reaction Ru(PhEt)(chd)* → Ru(cyclo[C(CH2CH2)CHCHCHCHCH])(chd)* + H* on Ru(10-15) precovered with 5.9 NH per nm², 1.69 nm² cell, PhEt: ethylbenzene, chd: 1,3-cyclohexadiene
functional: harmonic transition-state theory on rev-vdW-DF2
remark: this method missed its lab check on clean surfaces' barriers; the layer rearranges into a higher form than its reference, and a lower one may exist; the search may have missed a lower arrangement of the layer; may be too fast, as any rise to the separated fragments isn't counted
log10 of the reactive sticking coefficient at 300 °C, neglecting site blocking by the layer: 0.0

dissociation of adsorbed MoOCl3 into adsorbed MoOCl2 and Cl on O-precovered Mo(110) (10.7 O atoms per nm²), slab cell with a surface area of 1.12 nm²
functional: harmonic transition-state theory on r²SCAN+rVV10//rev-vdW-DF2
remark: the same calculation in rev-vdW-DF2 missed its lab check on clean surfaces' barriers; the layer has a lower arrangement that the search missed; the layer rearranges into a higher form than its reference, and a lower one may exist; may be too fast, as any rise to the separated fragments isn't counted
log10 of the reactive sticking coefficient at 300 °C, neglecting site blocking by the layer: 0.0

the reaction Rh(acac)(cod)* → Rh(cod)* + acac* on Rh(211) precovered with 7.9 O per nm², 1.78 nm² cell, acac: acetylacetonate, cod: 1,5-cyclooctadiene
functional: harmonic transition-state theory on optB88-vdW//rev-vdW-DF2
remark: the same calculation in rev-vdW-DF2 missed its lab check on clean surfaces' barriers; any barrier to entering the layer is left out; only an estimate, as no saddle converged; may be too fast, as any rise to the separated fragments isn't counted
log10 of the reactive sticking coefficient at 300 °C, neglecting site blocking by the layer: 0.0

reaction BH3* → BH2* + H* on Ir(111) precovered with 1.9 hfac per nm², 1.61 nm² cell, hfac: hexafluoroacetylacetonate
functional: harmonic transition-state theory on r²SCAN+rVV10//rev-vdW-DF2
remark: the same calculation in rev-vdW-DF2 missed its lab check on clean surfaces' barriers; any barrier to entering the layer is left out; no saddle was found on the path
log10 of the reactive sticking coefficient at 300 °C, neglecting site blocking by the layer: 0.0